Computed values

compound, symmetry, case, method, remark, result
LuLaCs2S4, "P-3m1, #164", "neutral La vacancy, 32-atom cell, from the pure elements", HSE06, doubtful: it includes the strain energy of another functional's geometry, E_form 10.88 eV
Ti4AuC2As, P-6m2, "Ag substituting for Au, 1 in 4", HISS, -, D(E) averaged from about 0.4 eV below to about 0.4 eV above EF 0.454 states/eV per atom
Tl2SrO2, "R-3m, #166", "Hg atom occupying a Tl lattice site, 1 in 14", r2SCAN+D3(BJ), -, substitution energy E_sub 1.49 eV
ZnNiIrSr, "R3m, #160", "(11-20) facet, 8.4 Å film", PBEsol, -, work function φ 3.95 eV
CuCo4, "P-6m2, #187", -, PBEsol, -, bulk modulus 223 GPa
MgSnPb2TeS3, "P-1, #2", -, HSE06, doubtful: the cell and its end members may not have kept one structure, alloy formation enthalpy from the C2/m parent compounds Pb2SnMgTe4 and Pb2SnMgS4 46.05 meV atom⁻¹
Cs2LaAgI6, -, "(10-10) film, about 7 Å thick, with Cl for the outermost I", PBEsol+D3(BJ), -, EA 2.28 eV
W2NbCN2, "Amm2, #38", -, PET-OMAD-S (machine-learned potential), -, Voigt–Reuss–Hill shear modulus 204.1 GPa; VRH-averaged elastic modulus E 512.6 GPa; ν (Hill average) 0.256
ZrLa2CaO6, "R-3, #148", "(10-10) facet, 6.9 Å film", MACE-MPA-0 (machine-learned potential), -, surface energy γ 0.84 J/m^2
NiPtRh2, "P4/mmm, #123", -, PBEsol+DMFT, -, largest long-lived d-shell local moment in the paramagnetic state 0.366 Bohr magnetons; largest equal-time local magnetic moment of any d shell 1.290 Bohr magnetons
ordered Ga0.6Al0.4As, "I-4m2, #119", "Si atom occupying a Ga lattice site (site 2 of 2), 1 in 9", r2SCAN, -, substitution energy E_sub 1.91 eV
ordered Ga0.2Al0.8N, "I4/m, #87", "(110) facet, 18.3 Å film", r2SCAN+D4, -, EA 2.34 eV